Simulation summary

HfZrSe₄ in P2/m, No. 10 by LDA (VWN) (remark: doubtful: it includes the strain energy of another functional's geometry) → ΔE_mix vs. R3̄m ZrSe₂ and R3̄m HfSe₂ 0.374 meV/atom